Simulation summary

We ran r²SCAN+rVV10 on Sn₃MgBr₂Cl₆ in C2/m and found that its Mg-site Vzz is -0.62 ×10²¹ V/m², its Mg quadrupolar asymmetry parameter ηQ is 0.38, its modulus of the magnesium nuclear quadrupole coupling e²Qq/h is 2.97 MHz, its Mg NQR frequency ν_NQR (highest line) is 0.867 MHz, its Br-site Vzz is 17.4 ×10²¹ V/m² and its Br quadrupolar asymmetry parameter ηQ is 0.73.